{"compound": "surface formed when 1.6 F atoms per nm² are added to clean Ge(100) with p(2×2) dimer buckling", "system": "recoil ejection of F from the surface, kick along the outward normal to the F atom, which has 1 F-Ge bond to the surface and is outermost, 1.28 nm² cell at 0 K, one trajectory after a recoil of 5.173 eV", "method": "r2SCAN molecular dynamics", "perpendicular kinetic energy E_⊥ of F at 7.8 fs [eV]": 3.86, "perpendicular kinetic energy E_⊥ of F at 17.3 fs [eV]": 2.41, "perpendicular kinetic energy E_⊥ of F at 27.1 fs [eV]": 1.64, "perpendicular kinetic energy E_⊥ of F at 41.23 fs [eV]": 1.16, "perpendicular kinetic energy E_⊥ of F at 57.56 fs [eV]": 0.92}